With SevenNet-l3i5 (machine-learned potential), we obtain for TiTaAl4 (space group Amm2, orthorhombic) a lowest optical phonon at the zone centre (negative if imaginary) of 135.3 cm⁻¹.

Calculations on Al4P2S3 (space group P-6m2) with PBE yield a lowest optical phonon at the zone centre (negative if imaginary) of 34.62 cm⁻¹.